{"compound": "substitutional Ge on the W site in amorphous W₂C", "system": "mean of the per-site values", "method": "r2SCAN", "remark": "not checked against measurements; a learned potential made the glass; only 2 sites gave a value; sites were chosen for an easy hop of the host's atom", "Em (hop into adjacent W vacancy) [eV]": 0.59}
{"compound": "Au on W's site in amorphous WSi2", "system": "mean over sites", "method": "r2SCAN", "remark": "not checked against measurements; a learned potential made the glass; sites were chosen for an easy hop of the host's atom", "Em (hop into adjacent W vacancy) [eV]": 0.91}